r2SCAN on HSE06 geometries predicts that Br_{O} in m-HfO2 (charge 0, spin 1/2, on the O site with 3 Hf at a mean 2.08 Å, about C1 symmetry, nucleus: Br with 3 Hf at 2.49 to 2.68 Å and 4 O at 2.60 to 2.84 Å, part of the defect, 2.49 Å from the atom with the most spin) has a ⁷⁹Br nuclear quadrupole coupling constant (NQCC), eQV_zz/h of -85.2 MHz and a spin density integrated over the atom's Voronoi cell of 0.013 electrons.
HSE06 predicts that a substitutional vanadium impurity at the Si site in sinoite (Si2N2O) (total magnetic moment 1 μB for q = 0 and 2 μB for q = -1) has an acceptor ionization energy (0/−1) of 3.29 eV and an acceptor level (0/−1) below Ec of 3.31 eV.